Compound & Space group & Functional & Lattice constant a [Å] & Lattice constant c [Å] & Density [g/cm³] & Mean distance to the nearest neighbour [Å] \\
\hline
Hf$_{3}$Fe$_{2}$Ni & I4/mmm, #139 & DFT (PBEsol) & 4.384 & 18.82 & 12.96 & 2.680 \\